Crystal; Space group; Method; Remark; Energy of mixing from In2B2As3Sb and Ga2B2As3Sb in the Cm structure [meV/atom]
In3GaB4As6Sb2; P1; r2SCAN+D3(BJ); doubtful: it includes the strain energy of another functional's geometry; 0.906